Simulation summary

amorphous InGaZnO4 of low density (4.75 g/cm³), Zn atom (bonded to 4 O; 2.04 Å from the defect) at an O vacancy holding one H (charge +1; as H on metal; the missing O was bonded to 2 Ga and 1 Zn; nearest metals Zn at 2.0 Å, Ga at 2.5 Å, Ga at 3.3 Å, In at 3.6 Å and In at 3.7 Å); DFT (r2SCAN) (remark: such values missed their lab check; a learned potential made the glass; includes a lasting rearrangement of the glass); quadrupole coupling C_Q of ⁶⁷Zn: -32.0 MHz; field-gradient asymmetry η: 0.79